DFT results

Crystal  Space group  System  Theory  Remark  Result
CuAuGa2Al2  P4mm, #99  (1 0 2) surface  r2SCAN  -  E_surf 1.1 J/m²
AlRuO3  C2/m, #12  -  r2SCAN  the magnetic order is undecided  magnetic moment 0.0 μ_B/atom
AlSi6  R-3m, #166  -  r2SCAN  -  formation enthalpy 0.2 eV/atom
Fe9O14  P-1, #2  -  r2SCAN+U  -  bulk modulus K 194 GPa
ScIr6Sn  Fm-3m  -  r2SCAN  -  cell volume per atom 15 Å³ per atom
InW2N5  P3, #143  -  r2SCAN  -  cell volume per atom 19 Å³ per atom
Cu5GaO3S  Cmc2_1, #36  -  r2SCAN+rVV10  -  formation enthalpy -0.7 eV/atom
SiP2N4S  P2_1, #4  -  r2SCAN+rVV10  -  formation enthalpy -0.6 eV/atom
ReCoCu2AuGe  P31m, #157  -  r2SCAN  -  magnetic moment 0.0 μ_B/atom
GeRu2O5  Pmn2_1, #31  -  r2SCAN  -  volumetric mass density 7.19 g cm⁻³; energy relative to competing phases 58 meV atom⁻¹; crystal binding energy relative to isolated atoms 5.13 eV/atom; total density of states (TDOS) at E_F 0.38 per eV per atom
Nb5Si3 (pentaniobium trisilicide)  I4/mcm, #140  compare: mixture  PBEsol against the same mixture relaxed again  -  PBEsol decomposition energy ΔE_decomp (compound minus competing-phase mixture) -55 meV atom⁻¹
LiAlHO  P6_3/mmc, #194  -  r2SCAN+rVV10  -  volumetric mass density 2.37 g cm⁻³; energy relative to competing phases 244 meV atom⁻¹; crystal binding energy relative to isolated atoms 4.05 eV/atom
GeRu2O7  C2/c, #15  -  r2SCAN+U  -  cell volume per atom 10 Å³ per atom
Al2WN4  Fd-3m, #227  -  r2SCAN  -  magnetic moment 0.0 μ_B/atom
CoGeS3  I4_1/amd, #141  -  HSE06  -  calculated band gap 0.0 eV
HfMoCo5ZnGa2  C2/m  -  r2SCAN  -  formation enthalpy -0.2 eV/atom
La4SbO4I  P-1, #2  (0 1 -1) surface  r2SCAN+D4  -  valence band maximum below the vacuum level 3.4 eV
AuGaSiO5  Aem2, #39  -  r2SCAN  -  magnetic moment 0.0 μ_B/atom
Mg2NF  R-3m, #166  -  r2SCAN  -  formation enthalpy -1.9 eV/atom
Pr2Cd3Sb4  P-3m1, #164  -  r2SCAN+rVV10  -  volumetric mass density 6.58 g cm⁻³; energy relative to competing phases 41 meV atom⁻¹; total density of states (TDOS) at E_F 0.27 per eV per atom
W2Ga2Al2Si  C2/m, #12  (4 0 1) surface  r2SCAN  -  work function 4.4 eV
TeO3 (tellurium(VI) oxide)  Fd-3m, #227  (1 1 0) surface  r2SCAN  may be polar  E_surf 1.0 J/m²
Pt2ZrSe4  I4_1/a, #88  -  r2SCAN+rVV10  -  cell volume per atom 21 Å³ per atom
LaFe4Ga8  I4/mmm, #139  -  r2SCAN  -  volumetric mass density 7.63 g cm⁻³; energy relative to competing phases 52 meV atom⁻¹; crystal binding energy relative to isolated atoms 3.72 eV/atom; total density of states (TDOS) at E_F 0.39 per eV per atom
FeIr2B  P6_3/mmc, #194  -  r2SCAN  -  magnetic moment 0.9 μ_B/atom
MnCuGa  Imma, #74  -  r2SCAN  -  cell volume per atom 14 Å³ per atom
Cs3Rb(O2)3  R-3c, #167  -  r2SCAN+rVV10  -  cell volume per atom 22 Å³ per atom
Ta2FeB2  P4/mbm  double counting: fixed, bands: pbesol, kelvin: 600  PBEsol+DMFT at 600 K with a fixed double counting, paramagnetic  -  energy gap from paramagnetic DMFT 0.0 eV; long-time local moment from DMFT 1.55 μ_B; instantaneous local moment from dynamical mean-field theory 2.14 μ_B
Ta2NiO4Se2  Cmmm, #65  -  r2SCAN+rVV10  -  cell volume per atom 15 Å³ per atom
Na5BO4  I222  (110) surface  r2SCAN  -  E_surf 0.5 J/m²
Lu3O4  P-1, #2  -  r2SCAN  -  magnetic moment 0.0 μ_B/atom
TiMnFe4  F-43m  (211) surface  r2SCAN  -  E_surf 2.4 J/m²